First-principles data

Within DFT (r2SCAN), Sb replacing Sn in SnIr (P-3m1) (1-in-18 replacement) is found to have a lattice constant a of 3.992 Å, a lattice constant c of 5.626 Å, a mean distance from the doped site to its 6 nearest neighbours of 2.662 Å and a change in volume per atom of -0.016 %.
Within r2SCAN+rVV10, a sheet of MoWZrS6 (Cm) (layer count 2) is found to have an ionization energy of 6.2 eV.